Calculated properties

With r2SCAN, we obtain for the 119Sn Mössbauer spectrum of SrAuGa2Sn (Imm2) an isomer shift (IS) at the Sn site relative to CaSnO3 or SnO2 of 2.02 mm/s, a quadrupole splitting (QS) at the Sn site of 0.84 mm/s, a Vzz at the Sn nucleus of -10.1 ×10²¹ V/m² and an asymmetry parameter of the electric field gradient at Sn of 0.20.
With r2SCAN+rVV10 shifted to the HSE06 gap, we obtain for AgIO2F2 (Cmcm, No. 63) a photon energy at which the direct absorption coefficient reaches 1 μm⁻¹ of 4.44 eV, a calculated absorption edge offset above Eg of 0.18 eV, a photon energy at which the direct absorption coefficient reaches 10 μm⁻¹ of 4.61 eV, a direct-transition absorption coefficient α(589 nm) of 0.00 per μm and a photovoltaic efficiency limit of a 0.5 μm film from direct optical transitions of 0.0 %.
Calculations on Mg2Ni3Ga2 (R-3m) with r2SCAN yield an optical absorption per unit volume of a small spherical particle in water between 400 and 700 nm of 22 μm²/μm³ and an optical absorption per unit volume of a small spherical particle in water between 700 and 1350 nm of 5.5 μm²/μm³.
Calculations on RbCeO(AsO4) (C2/c) with HSE06 yield a calculated VBM–CBM gap of 3.95 eV.
With r2SCAN+rVV10, we obtain for AuSb2S2 (P21/m, No. 11) an occupied S 3p band centre relative to EF of -3.46 eV.
Calculations on Ag2Ga3 (Fdd2, No. 43) with r2SCAN yield a reflectivity (450 nm) of 76 %, a reflectivity (550 nm) of 78 %, a reflectivity (633 nm) of 77 % and a reflectivity (650 nm) of 77 %.
Calculations on Ca4Ta2O9 (Pbcn, No. 60) with r2SCAN + SOC yield an energy separation of the spin-split valence bands of 0.00 meV, an α (VB spin splitting) of 0.00 eV Å, a spin splitting of the conduction band of 0.00 meV and a linear spin-splitting coefficient of the conduction band of 0.00 eV Å.
Calculations on Ir2Al9 (P21/c, No. 14) with r2SCAN yield a stiffness coefficient c44 of 90.6 GPa, a stiffness coefficient c55 of 66.3 GPa, a stiffness coefficient c66 of 80.0 GPa, a stiffness coefficient c15 of -20.8 GPa, a stiffness coefficient c25 of 5.2 GPa and a stiffness coefficient c35 of -14.5 GPa.
With r2SCAN, we obtain for Li4MnTi3S8 (R-3m, No. 166) a density of states at the Fermi level of 0.21 per eV per atom.
With r2SCAN+rVV10, we obtain for C8H12N2O5 (P-1, No. 2) a ΔEf of -0.47 eV per atom.
With r2SCAN + SOC, we obtain for C8H10BaN2O7 (C2/c) an energy separation of the spin-split valence bands of 0.00 meV, an α (VB spin splitting) of 0.00 eV Å, a spin splitting of the conduction band of 0.00 meV and a linear spin-splitting coefficient of the conduction band of 0.00 eV Å.
Calculations on Ti (P63/mmc, No. 194) with r2SCAN yield a wavelength of the reflectance dip of 400 nm and a reflectance at the dip minimum of 49 %.
Calculations on ScMgZn2 (P63/mmc, No. 194) with r2SCAN yield an electron occupation of the 3d subshell per scandium atom of 2.4, an occupied Sc 3d band centre relative to EF of -1.69 eV, an electron occupation of the 3d subshell per zinc atom of 10 and an occupied Zn 3d band centre relative to EF of -7.63 eV.
Calculations on La2HfO5 (C2/c, No. 15) with r2SCAN yield a first-neighbor distance r(Hf–O) of 2.07 Å and a first-neighbor distance r(La–O) of 2.34 Å.
With r2SCAN, we obtain for FePt8Cu2 (C2/m) a first-neighbor distance r(Pt–Cu) of 2.66 Å, a first-neighbor distance r(Fe–Pt) of 2.69 Å and a distance between nearest platinum atoms of 2.69 Å.
Calculations on MnAl6Si4O19 (P21/m, No. 11) with r2SCAN+U yield an average electron effective mass of 27.00 mₑ.